DFT results

| compound | space group | case | theory | surface energy per unit area [J/m^2] |
|---|---|---|---|---|
| BaMgSi (1 0 0) surface | #129 | 6.9 Å film | DFT-r2SCAN | 0.88 |